DFT results

[PET-OMAD-S (machine-learned potential)] HgCu2Sc3 in P4/mmm, tetragonal: polycrystalline shear modulus in the Voigt-Reuss-Hill approximation = 38.96 GPa, Hill-averaged Young's modulus = 101.6 GPa, elastic stiffness constant C11 = 122.6 GPa, elastic stiffness constant C12 = 64.12 GPa, elastic stiffness constant C13 = 71.87 GPa, elastic stiffness constant C33 = 116.7 GPa